HSE03 gives the (110) surface of HfZrO4 in I41/a (5.4 Å film) an electron affinity of 1.9 eV.
GGA-PBEsol predicts that Cl substituting for Se (site 1 of 3) in W2Se3Te in P-3m1 (1 in 18) (remark: doubtful: it includes the strain energy of another functional's geometry) has an energy of substitution of 1.1 eV.
GGA-PBE gives a (0001)-oriented surface of Al1 Co1 W1 in P3112 (10.7 Å slab) a calculated bandgap energy of 0.0 eV.
MACE-MPA-0 (machine-learned potential) predicts that As2 Fe1 K1 Ni1 in I-4m2 has an enthalpy of formation of -0.3 eV atom⁻¹.
r2SCAN+D3(BJ) predicts that a nanosheet of ordered InSe0.75S0.25 in Cm (1 monolayer) has an enthalpy of formation of -0.6 eV atom⁻¹.
rev-vdW-DF2 predicts that a nanosheet of O1 Sn1 in Pmn21 (N = 2 layers) has a cleavage energy Ecl of 0.3 J m-2.
GGA-PBEsol predicts that O6 Pb2 Ru1 Zr1 in I4/m has a D(E) averaged from about 0.4 eV below to about 0.4 eV above EF of 0.319 states/eV per atom, a DOS spin polarization near EF of -53.44 % and a maximum local spin moment of 1.353 Bohr magnetons.
GGA-PBEsol predicts that Fe1 S1 Te1 in Pmn21 has a frequency of the lowest Γ-point optical mode (negative values denote imaginary frequencies) of 126.8 cm⁻¹.
HSE03 gives ZrSnS4 in P2/m a calculated minimum direct band gap of 1.082 eV.
PBE+D3(BJ) gives Hg3 S1 Se3 Te2 Zn3 in P31m an average volume per atom of 28 Å^3/atom.
GGA-PBEsol gives Ba substituting for Rb in CsCl-type RbI in Pm-3m (1 in 16) a length of lattice vector a of 4.347 Å, a mean distance between the dopant and its 8 nearest neighbours of 3.640 Å and a change in average atomic volume of -0.339 %.
GGA-PBE gives a (110)-oriented surface of Si-III (7.1-Å-thick slab passivated with hydrogen) a z_max − z_min of the non-H nuclei in the slab of 6.831 Å and a closest contact distance among atoms other than hydrogen of 2.312 Å.
optB86b-vdW predicts that Ir1 O4 Pt1 in Cmmm has a calculated bandgap energy of 0.0 eV.
PBE+D4 predicts that covellite CuS in P63/mmc has a calculated bandgap energy of 0.0 eV.
GGA-PBEsol predicts that a neutral Ga vacancy in zinc-blende GaSb in F-43m (32-atom cell) (remark: doubtful) has a net spin magnetic moment per cell of 0.006 Bohr magnetons and a maximum local spin moment of 0.000 Bohr magnetons.
optB88-vdW predicts that a (111) surface slab of Co1 Si2 (t ≈ 9 Å, outermost Si atoms replaced with V) has a D(E) averaged from about 0.2 eV below to about 0.2 eV above EF of 0.474 states/eV per atom.
GGA-PBEsol gives MgZn2O3 in P31m a length of lattice vector a of 5.633 Å and a unit cell dimension c of 5.178 Å.
SevenNet-l3i5+D3(BJ) (machine-learned potential) predicts that In substituting for Sn in 1T-SnSe2 in P-3m1 (1 in 9) has an energy of substitution of 0.1 eV.
GGA-PBE gives Nb2 O8 Ti1 Zr1 in I-42m a calculated bandgap energy of 0.0 eV.
LDA gives a neutral vacant Te site (site 3 of 3) in ordered VSe0.5Te1.5 in P3m1 (24 atoms per supercell) a D(E) averaged from about 0.4 eV below to about 0.4 eV above EF of 0.681 states/eV per atom, a DOS spin polarization near EF of -7.67 %, a net spin magnetic moment per cell of 3.312 Bohr magnetons and a maximum local spin moment of 1.032 Bohr magnetons.
r2SCAN+SOC gives a neutral vacant Be site (site 3 of 3) in ordered Be5Hf0.5Zr0.5 in P6/mmm (36 atoms per supercell) a D(E) averaged from about 0.4 eV below to about 0.4 eV above EF of 0.273 states/eV per atom.
GGA-PBEsol predicts that a (010)-oriented surface of Ni1 Sb2 in Pnnm (9.4 Å slab) has a surface energy σ of 1.0 J m-2.
GGA-PBEsol predicts that a (001)-oriented surface of scheelite HfGeO4 (5.3 Å slab) has a calculated minimum direct band gap of 3.525 eV.
SCAN predicts that substitutional Co on the Cu site in Ba1 Cu2 O5 Y1 in P4/mmm (1 of 8 replaced) has a DOS spin polarization near EF of -56.59 % and a maximum local spin moment of 2.279 Bohr magnetons.